Computed values

r²SCAN predicts that Na3YIn2S6 (space group C2/m) has an alloy formation enthalpy from the R-3m parent compounds NaInS2 and NaYS2 of 21.31 meV per atom.